First-principles data

- rock-salt NbC (Fm-3m): B3LYP lattice constant a 4.499 Å; vs experimental value: a = 4.471 Å (cubic)
- BaSrAg (I4mm): DFT-r2SCAN field gradient Vzz (Ba) -4.03 ×10²¹ V/m², field gradient's asymmetry (Ba) 0.00, quadrupole coupling size (Ba) 23.0 MHz, highest NQR line (Ba) 11.5 MHz, field gradient Vzz (Sr) 1.09 ×10²¹ V/m², field gradient's asymmetry (Sr) 0.00